Calculated properties

Formula	Symmetry	Case	Method	Remark	Result
aluminium nitride	-	vacancy-gallium pair (Va_Al–Ga_Al), spin magnetic moments of 3 and 2 μB in charge states 0 and -1, respectively	r2SCAN	such energies were too low in their lab check	vertical PL energy, conduction band electron captured by the defect at q = 0 2.93 eV; vertical optical ionization energy, electron to the conduction band, initial charge state -1 3.92 eV; Eem^vert (h⁺ capture, initial q = -1) 0.99 eV; E_abs for hole photoemission to the valence band from q = 0 (vertical) 1.98 eV
Si(OEt)4 adsorbed on α-cristobalite SiO2(101) with 4.9 F per nm²	-	coverage 0.61 per nm², intact	r2SCAN+rVV10	-	q_ads (Bader, net) 0.03 e; vacuum energy level shift on adsorption -0.42 eV
tetragonal zirconium orthosilicate	I4₁/amd, #141	nitrogen substituting for oxygen, M_tot = 1 μ_B at q = +2, M_tot = 0 μ_B at q = +1, metastable state at q = +2	r2SCAN	one charge is never the lowest (negative U); the same atoms are lower as another defect; the spin is unsure; this method missed its lab check	transition level ε(2+/1+) measured from the VBM 0.22 eV; transition level ε(2+/1+) measured down from the CBM 5.02 eV
single-layer SnTe with the SnS-type structure	-	at -2% strain along the zigzag axis with the other axis held, in a form that is relaxed from a start with the two planes slid opposite ways, and the metals close together between the chalcogens, on the polar form's lattice	r2SCAN	not checked against measurements	relative energy (polar phase set to zero) 91.20 meV per 4-atom cell
the aqueous cleavage of the Si-Br bond of SiH2(SiH3)-Br (a cluster model of silicon after a halogen's etch) by water (helped by HF)	-	3 further explicit waters, etchant at 1 mol/L, associative path	ωB97M-V/SMD//B3LYP-D4	this method missed its lab check; the change with temperature is unreliable; another of the molecules may react from a side branch more easily; rough, as its top isn't a saddle	effective activation Gibbs energy at 80 °C (maximum rise above the lowest preceding minimum, reactants included) 41.3 kJ mol⁻¹; per-bond log10 TST rate (rate in s⁻¹) for 1 M etchant at T = 80 °C 6.8
non-crystalline In-Zn oxide of metal composition In:Zn = 5:1	-	O atom (bonded to 4 In; 3.88 Å from the defect) at interstitial H (charge +1; as a hydroxyl; nearest metals Zn at 2.5 Å, In at 2.6 Å, In at 2.6 Å, In at 3.0 Å and Zn at 3.2 Å)	HSE06 on r2SCAN geometries	such values missed their lab check; a learned potential made the glass	C_Q(¹⁷O) 3.60 MHz
InP	F-43m	ordered alloy with Mn on 1 of 8 In sites, neutral In7MnP8 cell of symmetry F-43m, in tension along [111], other stresses relaxed	HSE06 on r2SCAN geometries	on a coarse k-mesh that may miss the band edges	HOMO–LUMO gap at the maximum r2SCAN stress (zero if the dopant introduces carriers) 0.00 eV
rhombohedral IGZO	R3m, #160	manganese substituting for zinc, ordered approximant, 1e20 defects/cc, each with charge +3 and 2 unpaired e⁻, excl. free-carrier scattering, directional avg.	PBEsol (partly with r2SCAN force constants) + T-matrix and Boltzmann transport	the same calculation in r2SCAN missed its lab check on dopants that give free carriers; the defect's scattering is probably a little low; leaves out scattering by the defect's spin or reorientation; the real, disordered material conducts heat much less well	lattice thermal conductivity κL at 300 K for a boundary mean free path of 20 nm 4.14 W/(m K); lattice thermal conductivity κL at 300 K for a boundary mean free path of 100 nm 6.48 W/(m K); lattice thermal conductivity κL at 300 K for a boundary mean free path of 1000 nm 10.6 W/(m K)
Pca2_1 ZrO₂ (101) slab in vacuum (12 cation layers)	-	spontaneous polarization along c, (1×2) supercell, 1 O²⁻/74 Å² shifted from the − face to the + face	one-shot HSE06 on r2SCAN+rVV10 orbitals and geometries	not checked against measurements; rough, as the bare film leaves this phase	per-pair energy of adding charges to the surfaces of the bare film (negative means energetically favourable) 0.616 eV
Pca2_1 HfO₂ (110) slab in vacuum (8 cation layers)	-	36 Å² surface cell with 1 O chemisorbed on each side in a peroxide configuration, polar along [001]	r2SCAN+rVV10	not checked against measurements	size of the out-of-plane polar shift between the cation and anion sublattices in the middle of the film 0.000 Å
Mg adatom on Au(111)	-	-	r2SCAN+rVV10	-	nearest Au neighbor distance in the transition-state geometry of the most favorable hop 2.53 Å; height above the topmost atom of the clean surface at the saddle point of the lowest-barrier hop 1.88 Å; Bader partial charge at the lowest-barrier hop's transition state 1.33 e; absolute Hirshfeld spin moment of the adatom at the saddle point of the easiest hop 0.00 Bohr magnetons
single O atom inserted into amorphous Ta₃₉Al₁₄N₄₇	-	averaged over structural models	r2SCAN on a learned potential's geometries	a lower path may have been missed; an unconverged hop may be higher; a learned potential made the glass	mean jump distance along the easiest infinite diffusion path 1.5 Å